We ran r2SCAN meta-GGA on S substituted for Si at the (211) twin boundary of C11b-type WSi2 (0.85 nm² per solute atom) (remark: not checked against measurements) and found that its solute segregation energy to the free surface of WSi2, substitutional bulk reference, no migration to another surface site after cleavage (negative favours segregation) is -3.13 eV.